DFT results

Within DFT-r2SCAN, HgVS₂ (space group P2/c) is found to have a crystal density of 6.19 g cm⁻³, a decomposition energy (negative if stable) of 56 meV atom⁻¹, a cohesive energy of the solid of 3.55 eV/atom and a N(EF) of 0.30 per eV per atom. SCl2 (space group P21) was studied in r²SCAN+D4, where its crystal density equals 2.13 g cm⁻³ and its decomposition energy (negative if stable) equals 64 meV atom⁻¹.